First-principles data

Within r²SCAN, NbS4Tl3 (space group I-43m) is found to have a Kurtz–Perry effective second-harmonic generation coefficient dKP of 10.1 pm/V, a maximum SHG coefficient d for parallel pump and harmonic polarizations of 13.8 pm/V, a RI of 2.59 and a Miller coefficient of 0.054 pm/V.

Within r2SCAN+rVV10, PSbSr2Zn (space group P21/m) (T = 300 K) is found to have a median velocity of phonons carrying heat along the best-conducting direction of 1.6 km s⁻¹ and a median relaxation time τ of the heat carriers in the direction of maximum thermal conductivity of 8.5 ps.

ErOs2Si2 (space group I4/mmm) was studied in r²SCAN, where its root-mean-square Fermi velocity equals 0.54 ×10⁶ m/s, its logarithmic moment ωln of the Eliashberg function equals 16 meV, its Allen–Dynes root-mean-square phonon frequency ω2 equals 24 meV, its EPC constant λ × second moment of the phonon energy ⟨ω²⟩ equals 210 meV², its median phonon energy weighted by α²F(ω)/ω equals 14 meV and its ħω_max equals 54 meV.

AlMnSi (space group I4mm) was studied in r2SCAN with spin–orbit coupling (remark: The undoped crystal's own electrons and holes change the coefficient by 10 μV/K or more up to 10¹⁸ per cm³ at 600 K and up to 10¹⁹ at 900 K, and the second set's often at heavier doping and lower temperature too. Those values, of which some even have their sign reversed, hang on the gap, and on giving electrons and holes the same relaxation time. HSE06 gives these bands a gap of 2.00 eV), where its equilibrium electron-hole pair density of the undoped crystal at 600 K equals 1.3e+17 per cm³ and its equilibrium electron-hole pair density of the undoped crystal at 900 K equals 4.5e+18 per cm³.

ZnFeTi(PO4)3 (space group R3c) was studied in r2SCAN+U (remark: without LO-TO splitting), where its highest phonon wavenumber at q = 0 (without LO–TO splitting) equals 1235 cm^-1.

dibarium ferrite (space group Imma) (T = 300 K) was studied in r2SCAN+U, where its 3rd-order/2nd-order force ratio in percent for thermal displacements with classical statistics equals 17, its four-phonon share of heat-carrying phonon scattering in per cent equals 15 and its Wigner coherence term as a percentage of total κL equals 26.

Within r²SCAN, the Cu 2p photoelectron line of Cu3OTi3 (space group Fd-3m) (reference: copper, in space group 225) is found to have a Fermi-referenced EB of 932.93 eV, a shift in binding energy of 0.23 eV, an initial-state CLS of 0.57 eV and a core-hole screening contribution to the binding energy shift of -0.33 eV.

Within r²SCAN, YCoGa5 (space group P4/mmm) is found to have an a-axis resistivity at 300 K of 12 μΩ·cm and a ρ (I ∥ c) at 300 K of 25 μΩ·cm.